DFT results

Calculations on Hf4MnRh3 in P4/mmm with rev-vdW-DF2 yield a density of states within about 0.2 eV of the Fermi level of 0.652 states/eV per atom.

Calculations on Sr2In6Cd in P-3m1, no. 164 with OFR2 yield a density of states within about 0.2 eV of the Fermi level of 0.446 states/eV per atom.

With LDA (VWN), we obtain for CoNi2Ga in P4/mmm, no. 123 (-3% biaxial strain in (001), no Poisson relaxation) a density of states within about 0.2 eV of the Fermi level of 1.191 states/eV per atom, a mean Fermi velocity of 2.071 10⁵ m/s, a spin polarisation near the Fermi level of -51.35 % and a largest spin moment on one atom of 1.050 μB.

Calculations on Nb2W5 in R-3m, no. 166 with LDA yield a density of states within about 0.2 eV of the Fermi level of 0.422 states/eV per atom.